r2SCAN+rVV10 run on Fm-3m Au(100) on I-4 ZnAl2Te4(100) (remark: this method failed a lab check: work of separation) finished: work per unit area to separate the interface into two free surfaces = 0.97 J/m2
r2SCAN+rVV10 run on TaN(10-10) (P-6m2)/ZnSe(110) (F-43m) interface (remark: this method failed a lab check: work of separation) finished: work per unit area to separate the interface into two free surfaces = 0.34 J/m2
r2SCAN+rVV10 run on Cmc21 WP2(010) on P6/mmm NbB2(10-11) finished: work per unit area to separate the interface into two free surfaces = 1.52 J/m2, minimum distance across the interface d_min = 1.94 angstrom, Φ(film) − Φ(substrate) = 0.63 eV
r2SCAN+rVV10 run on Rh(100) (Fm-3m)/TiAl(110) (P4/mmm) interface finished: work per unit area to separate the interface into two free surfaces = 5.14 J/m2, minimum distance across the interface d_min = 2.31 angstrom, Φ(film) − Φ(substrate) = 1.00 eV